DFT results

Cu₂ZnZrS₂Te₂ [#42] (external pressure of 4 GPa) was studied in r²SCAN+SOC, where its mean atomic volume equals 21.6 Å³/atom.

Na2PbGeCl6 [R3] was studied in LDA, where its mean atomic volume equals 24.8 Å³/atom.

Within r²SCAN, In₃Ga₂As₄Sb [#160] (-1% equibiaxial strain in (0001)) is found to have a mean atomic volume of 27.1 Å³/atom.

Ba₆AlGaO₁₀ [#121] was studied in HSE06, where its mean atomic volume equals 17.0 Å³/atom.

MgPb3SeSTe2 [Pm] was studied in r²SCAN, where its mean atomic volume equals 32.6 Å³/atom.

Within GGA-PBEsol, In₂GaSb₃ [#36] is found to have a mean atomic volume of 32.5 Å³/atom.

CsSnFBr₂ [#11] (external pressure of 3 GPa) was studied in GGA-PBEsol, where its mean atomic volume equals 26.7 Å³/atom.

Within r²SCAN, SrMnCuP₂ [#119] (remark: not the ground state; doubtful) is found to have a mean atomic volume of 18.8 Å³/atom.